Computed values

With r2SCAN ΔSCF on r2SCAN+rVV10 geometries, we obtain for a surface N atom (bonded to 2 H and Si, and to Si of the adsorbate; donating an H bond to N; 0.1 Å above the adsorbate-free surface's top heavy atom) beside intact adsorbed Si2Cl6 on amorphous Si3N4 with NH2 and NH surface densities of 4.3 and 4.3 nm⁻², respectively (adsorbed at a surface density of 0.86 × 10¹⁴ per cm²) (remark: its lab check passed, but had no case like this; one small patch, and a learned potential made the glass; the surface is metastable, as it has a lower form) a core-level N 1s binding energy (from the vacuum level of the adsorbate-free surface, calibrated to one measured line) of 404.13 eV, a core-level N 1s binding-energy shift (relative to the substrate's own line) of 3.11 eV, an initial-state part of the N 1s shift (relative to the substrate's own line) of 2.63 eV and a final-state (screening) part of the N 1s shift (relative to the substrate's own line) of 0.48 eV. Calculations on an N atom (in C2H6N; bonded to 2 C, and to 2 W of the surface; one of 2 alike) of reacted Sn(NMe2)4 (split into C4H12N2Sn (on W) and 2 × C2H6N (on W)) on uncovered (110) face of tungsten (adsorbed at a surface density of 0.88 × 10¹⁴ per cm²) with PBEsol ΔSCF on r2SCAN+rVV10 geometries (remark: its lab check passed, but had no case like this; other products may be lower) yield a core-level N 1s binding energy (from the Fermi level, calibrated to one measured line) of 398.77 eV. With r2SCAN ΔSCF on r2SCAN+rVV10 geometries, we obtain for an N atom (in C2H8NOSi; bonded to 2 C and Si) of the adsorbed product of the step O-SiH(NMe2)2* + H2O → O-SiH(NMe2)(OH)* + HNMe2 (earlier: SiH(NMe2)3 binds at O-H and loses NMe2 as HNMe2) on (101) face of alpha-cristobalite SiO2 carrying 4.9 hydroxyls per square nanometre as single silanols (adsorbed at a surface density of 0.61 × 10¹⁴ per cm²) (remark: its lab check passed, but had no case like this; the product may have lower forms) a core-level N 1s binding energy (from the vacuum level of the adsorbate-free surface, calibrated to one measured line) of 404.22 eV. With PBEsol ΔSCF on r2SCAN+rVV10 geometries, we obtain for an N atom (bonded to H, and to 2 Al and Ni of the surface) of intact adsorbed NH on bare NiAl(110) (coverage 1.08 per nm²) (remark: its lab check passed, but had no case like this) a core-level N 1s binding energy (from the Fermi level, calibrated to one measured line) of 396.99 eV. Calculations on an N atom (in H5N2, which has no bond to the surface; bonded to 3 H and N; donating 2 H bonds to O) of reacted N2H4 (turned into H5N2 (with H from the slab, with no bond to the surface)) on TiN(111) slab capped by a complete O plane in place of the next N plane, with one O–H bond per three capping O atoms (adsorbed at a surface density of 1.08 × 10¹⁴ per cm²) with PBEsol ΔSCF on r2SCAN+rVV10 geometries (remark: its lab check passed, but had no case like this; an idealized termination; other products may be lower; a charge-transfer final state, so the main line may lie higher) yield a core-level N 1s binding energy (from the Fermi level, calibrated to one measured line) of 402.84 eV and a core-level N 1s binding-energy shift (relative to the substrate's own line) of 5.41 eV. Calculations on an N atom (bonded to 2 H and C, and to Mg of the surface) of intact adsorbed aniline on bare MgO(100) surface (adsorbed at a surface density of 0.71 × 10¹⁴ per cm²) with r2SCAN ΔSCF on r2SCAN+rVV10 geometries yield a core-level N 1s binding energy (from the vacuum level of the adsorbate-free surface, calibrated to one measured line) of 405.15 eV. Calculations on an N atom (in N2; bonded to N, and to Ru of the surface) of reacted N2O (split into N2 (on Ru) and O (on Al and Ru)) on bare RuAl(110) surface (adsorbed at a surface density of 1.00 × 10¹⁴ per cm²) with RPBE ΔSCF on r2SCAN+rVV10 geometries (remark: its lab check passed, but had no case like this; other products may be lower) yield a core-level N 1s binding energy (from the Fermi level, calibrated to one measured line) of 400.15 eV. Calculations on an N atom (in N2, which has no bond to the surface; bonded to N; one of 2 alike) of reacted N2O (split into N2 (with no bond to the surface) and O (on Si)) on Si(100)-(2×1), with one Cl on each dimer atom (coverage 0.85 per nm²) with HSE06 ΔSCF on r2SCAN+rVV10 geometries (remark: other products may be lower; less sure, as electrons probably drifted into a level that the hole pulls down; a charge-transfer final state, so the main line may lie higher) yield a core-level N 1s binding energy (from the vacuum level of the adsorbate-free surface, calibrated to one measured line) of 407.16 eV.